Cl diffusion along the Σ5 (210)[001] symmetric tilt grain boundary in fcc Ag was studied in r2SCAN (remark: this method missed its lab check), where its Cl_Ag–V_Ag pair migration barrier along [001] equals 0.40 eV, its Cl_Ag–V_Ag pair migration barrier along [1-20] equals 0.54 eV and its Cl interstitial(cy) migration barrier along [001] equals 0.25 eV.